First-principles data

DFT-PBEsol gives V5Ge3 (P6_3/mcm) ((0001) in-plane biaxial strain of -3%) a density of states within about 0.4 eV of the Fermi level of 0.920 states/eV per atom, a spin polarisation near the Fermi level of -2.01 %, a largest spin moment on one atom of 0.219 μB, an energy relative to the unstrained cell of 36.37 meV/atom and a mean in-plane stress, positive in tension of -14.82 GPa.
PET-OMat-S (machine-learned potential) predicts that Ta4AlW5 (P4/mmm) has a shear modulus (Hill average) of 71.10 GPa, a Young's modulus (Hill average) of 193.2 GPa, an elastic constant C11 of 309.6 GPa, an elastic constant C12 of 181.4 GPa, an elastic constant C13 of 176.7 GPa and an elastic constant C33 of 360.3 GPa.
DFT-HSE06 gives ordered Cs1.5Na1.5P (P3m1) a theoretical smallest direct gap of 0.202 eV.
BLYP predicts that HfCuIr2Co2Al2 (P-4m2) has a density of states within about 0.2 eV of the Fermi level of 0.369 states/eV per atom.
DFT-PBEsol gives Pb2Sn2STe3 (P4/mmm) a bulk modulus of 48 GPa.
M05-2X gives SnPtS4 (C2/m) a theoretical band gap of 3.97 eV.
mBJ gives BaMg2O3 (Immm) a mean electron mass of 0.63 m_e.
DFT-r2SCAN predicts that Sc7V2Te2 (Imm2) has a theoretical band gap of 0.00 eV.
DFT-PBEsol predicts that L12 VRh3 ((111) in-plane biaxial strain of +2.4%) has a theoretical band gap of 0.00 eV.
optB88-vdW gives Pt2NiAgCu8 (P2/m) a theoretical band gap of 0.00 eV.
HSE12s gives NbRu2Al3 (P4/mmm) a density of states within about 0.2 eV of the Fermi level of 0.321 states/eV per atom.
DFT-PBEsol predicts that Mg3HfAu4 (P4/mmm) has a bulk modulus of 100 GPa.
evGW0@r2SCAN predicts that C6H16O14 (P-1) (pressurized to 2 GPa) has a theoretical smallest direct gap of 8.699 eV.
PET-OMat-S (machine-learned potential) predicts that Sc2InSe (R-3m) has an energy of formation of -0.98 eV/atom.
WC gives PdSn4 (Ccce) (+1% strain applied along the [100] axis) (remark: doubtful) a density of states within about 0.2 eV of the Fermi level of 0.418 states/eV per atom.
r2SCAN+rVV10 gives YAuZn4 (F-43m) (on the lattice of YRhZn4) a density of states within about 0.2 eV of the Fermi level of 0.523 states/eV per atom.